Calculated properties

Formula	Symmetry	Theory	Result
La1 S6 Tm3	P21/m, #11	DFT-r2SCAN	electron band mass 0.70 m₀
Ba1 Mn2 O9 P2	C2, #5	r²SCAN+U	elastic modulus c11 179 GPa; elastic modulus c12 56.4 GPa; elastic modulus c13 68.5 GPa; elastic modulus c22 106 GPa; elastic modulus c23 40.9 GPa; elastic modulus c33 63.5 GPa
Sc2PtSi2	Immm	DFT-r2SCAN	mean Bader atomic volume of scandium 11.4 Å3; mean Bader atomic volume of platinum 25.9 Å3; mean Bader atomic volume of silicon 18.3 Å3
Ag2Ga13	R-3m	DFT-r2SCAN	resistivity × MFP, worst axis 23.2 ×10⁻¹⁶ Ω m²